First-principles data

a SnPd$_7$P$_2$(110) slab (space group Fmmm) (7.9-Å-thick slab) was studied in HSE06 hybrid DFT, where its work function equals 4.6 eV.
Within GAM, a (110) film of PtAg3Zn4 (about 8 Å thick, with Cu for the outermost Ag) (remark: doubtful) is found to have a work function of 4.3 eV.
Within HSE06 hybrid DFT, a MoNb(001) slab (space group Fd$\bar{3}$m) (12.8-Å-thick slab) is found to have a work function of 3.5 eV.
a ZnRu$_2$V(110) slab (space group Fm$\bar{3}$m) (6.3-Å-thick slab) was studied in HSE06 hybrid DFT, where its work function equals 4.6 eV.